crystal & space group & system & method & result \\
\hline
AlN & - & -0.8% uniaxial strain along [0001] & r²SCAN & lowest q = 0 optical phonon frequency ν_opt (minus sign if imaginary) 252.6 cm-1 \\
InS & P6₃/mmc & - & PET-OMAD-S+D3(BJ) (machine-learned potential) & lowest q = 0 optical phonon frequency ν_opt (minus sign if imaginary) 24.07 cm-1 \\
ordered BaZr₀.₅Ti₀.₅O₃ & Fm3̄m & - & GGA-PBEsol & lowest q = 0 optical phonon frequency ν_opt (minus sign if imaginary) 110.0 cm-1; mean clamped-ion dielectric constant 5.683; orientationally averaged refractive index in the long-wavelength limit 2.384; birefringence (n_e − n_o) 0.000 \\
Ca₃CdO₄ & Cmmm & -1% uniaxial strain along [100] & PET-OMAD-S (machine-learned potential) & lowest q = 0 optical phonon frequency ν_opt (minus sign if imaginary) 108.8 cm-1 \\